First-principles data

HSE06 run on Pt3Co (11-20) surface in R-3m, 6.8-Å-thick slab (remark: doubtful: it includes the strain energy of another functional's geometry) finished: surface energy = 2.1 J m-2
r2SCAN run on Au2PdMg8 (001) surface in Immm, 6.2-Å-thick slab finished: average nearest-neighbor distance ⟨d_NN⟩ = 2.746 Å, geometric slab thickness excluding atomic radii = 4.291 Å, shortest interatomic contact = 2.650 Å